Computed values

- Ni2Ca2Ge, (100) surface slab, ≈9-Å-thick layer with the outermost Ca substituted by Ba, indices in the ordered crystal's lattice basis: HSE03 electron work function 1.93 eV
- NbAsO5(100) surface (P4/n), t_film = 9.9 Å: HSE calculated E_g 3.90 eV
- Sr5Se4Te(001) surface (I4/m), t_film = 6.3 Å: HSEsol IP 5.17 eV
- Zn3YCa2 (P4/mmm): PET-OMAD-S (machine-learned potential) (remark: without LO-TO splitting) highest-frequency Γ mode without LO–TO splitting 180 1/cm
- YCuOSe (P4/nmm), (100) surface, 9.6 Å film: HISS EA 2.44 eV
- D024 Pt3Ti (P63/mmc), Na substitutional on Ti (Na_Ti) (site 2 of 2), 1 of 8 replaced: r²SCAN density of states N(E) averaged over approximately E_F ± 0.4 eV 0.475 states/eV per atom
- TiMo2Si2C5 (R3m), V substituting for Ti, 1 in 4: r²SCAN a 3.163 Å, lattice constant c 40.56 Å, average distance from the dopant site to its 4 nearest neighbors 1.931 Å, relative variation of the volume per atom -0.725 %
- SrAl2Te4, (100) film, about 12 Å thick (on the ordered crystal's own axes), with S for the outermost Te: r²SCAN calculated E_g 2.59 eV
- NiTiHfSi2 (I-4m2): PET-OMat-S+D3(BJ) (machine-learned potential) C44 43.06 GPa, ν_H 0.373, polycrystalline longitudinal sound velocity 5.369 km s⁻¹, shear sound speed (polycrystalline) 2.418 km s⁻¹, Debye temperature from elastic constants 331.0 K
- ScCo2ZnGe2 (P-3m1), Mg substituting for Zn, 1 in 6: r²SCAN+rVV10 substitutional energy 0.02 eV
- WCo2Ni (I-4m2), (100) surface, 7.1 Å film: DFT-LDA electron work function 5.04 eV
- AlPtMo3Nb3 (R3), Pb substitutional on Al (Pb_Al), 1 of 4 replaced: BEEF-vdW density of states N(E) averaged over approximately E_F ± 0.4 eV 1.045 states/eV per atom